When HfIr3Rh3As4 in Amm2 (biaxial ε∥ = -1%, (100) plane) is calculated with GGA-PBE, the d_max from Ir to its first coordination shell is 2.972 Å and the strain component in the direction normal to (100) is 1.267 %. We ran GGA-PBE on TaMoIrCo5 in Amm2 (biaxial ε∥ = +1%, (001) plane) and found that its d_max from Ir to its first coordination shell is 2.711 Å and its strain component in the direction normal to (001) is -0.710 %. When Mn2IrPd in C2/m (biaxial ε∥ = +2%, (001) plane) is calculated with GGA-PBEsol, the d_max from Ir to its first coordination shell is 2.816 Å and the strain component in the direction normal to (001) is -1.532 %. We ran GGA-PBE on HfRu2IrO8 in C2/m (under uniaxial strain of +1.2% in the [100] direction) and found that its d_max from Ir to its first coordination shell is 2.039 Å and its avg. transverse strain εT is -0.479 %. We ran GGA-PBEsol on Ir2Se3 in Pbcn (biaxial ε∥ = -1.5%, (001) plane) and found that its d_max from Ir to its first coordination shell is 2.522 Å and its strain component in the direction normal to (001) is 1.341 %. We ran r²SCAN on Ir2Pt2GeSi3 in Pm (+1% uniaxial strain along [100]) and found that its d_max from Ir to its first coordination shell is 3.076 Å and its avg. transverse strain εT is -0.268 %. When PtIrGe2 in Pmc21 (biaxial ε∥ = +0.8%, (001) plane) is calculated with GGA-PBEsol, the d_max from Ir to its first coordination shell is 3.093 Å and the strain component in the direction normal to (001) is -0.593 %. We ran GGA-PBE on IrPtNi2Si4 in Pm (biaxial ε∥ = +2%, (100) plane) and found that its d_max from Ir to its first coordination shell is 2.933 Å and its strain component in the direction normal to (100) is -1.648 %. When MoFeIr2B2 in Pmn21 is calculated with GGA-PBEsol, the d_max from Ir to its first coordination shell is 2.275 Å. When IrCuF8 in Imm2 is calculated with GGA-PBEsol, the d_max from Ir to its first coordination shell is 1.932 Å. When IrCo7 in P-6m2 (biaxial ε∥ = +3%, (0001) plane) is calculated with GGA-PBEsol (remark: doubtful), the d_max from Ir to its first coordination shell is 2.606 Å. When IrCu3Al8 in C222 (+1% biaxial strain in the (001) plane) is calculated with r²SCAN, the d_max from Ir to its first coordination shell is 2.582 Å and the strain component in the direction normal to (001) is -0.996 %. We ran r²SCAN on IrMoO5 in Amm2 (biaxial ε∥ = -0.8%, (001) plane) and found that its d_max from Ir to its first coordination shell is 2.056 Å and its strain component in the direction normal to (001) is 0.346 %. We ran GGA-PBEsol on IrCo3 in Cmmm (biaxial ε∥ = -3%, (001) plane) and found that its d_max from Ir to its first coordination shell is 2.612 Å and its strain component in the direction normal to (001) is 1.976 %. We ran GGA-PBE on Ir2PtNiSi4 in Pm (biaxial ε∥ = -1.6%, (100) plane) and found that its d_max from Ir to its first coordination shell is 2.929 Å and its strain component in the direction normal to (100) is 1.276 %. We ran GGA-PBEsol on TiIr3O8 in C2/m (pressure: 5 GPa) and found that its d_max from Ir to its first coordination shell is 2.001 Å and its relative volume variation is -1.747 %. We ran LDA on WIrO4 in Cmmm (-1.6% uniaxial strain along [010]) and found that its d_max from Ir to its first coordination shell is 1.999 Å and its avg. transverse strain εT is 0.369 %. We ran r²SCAN on Ti3IrSi4 in Pm (biaxial ε∥ = -1%, (001) plane) and found that its d_max from Ir to its first coordination shell is 2.639 Å and its strain component in the direction normal to (001) is 1.268 %. When TiPtIr2Si4 in Pm (-3% uniaxial strain along [001]) is calculated with GGA-PBEsol, the d_max from Ir to its first coordination shell is 2.974 Å and the avg. transverse strain εT is 1.184 %. When FeIrNi2 in Pmm2 (pressure: 12 GPa) is calculated with GGA-PBE, the d_max from Ir to its first coordination shell is 2.630 Å and the relative volume variation is -4.842 %. When La2Ir2Ga3Sb3 in Cm (+1% biaxial strain in the (001) plane) is calculated with GGA-PBE, the d_max from Ir to its first coordination shell is 2.609 Å and the strain component in the direction normal to (001) is -1.024 %. We ran GGA-PBE on IrNi3Si4 in Pm (biaxial ε∥ = -2%, (100) plane) and found that its d_max from Ir to its first coordination shell is 2.787 Å and its strain component in the direction normal to (100) is 2.061 %. We ran GGA-PBEsol on SrYIr4C4 in F222 (pressure: 8 GPa) and found that its d_max from Ir to its first coordination shell is 2.169 Å and its relative volume variation is -3.465 %. When Ti2IrPdSi4 in Pm (under uniaxial strain of -1.5% in the [010] direction) is calculated with r²SCAN, the d_max from Ir to its first coordination shell is 2.666 Å and the avg. transverse strain εT is 0.715 %.